Calculated properties

We ran r²SCAN with spin-orbit coupling on Lu5CsSe8 [No. 71] and found that its r2SCAN VBM valley splitting is 0.000 meV.